Computed values

amorphous Sb26Ge18Se56 by r²SCAN with HSE06's shift (remark: a learned potential made the glass) => real part of the refractive index at 1550 nm 3.214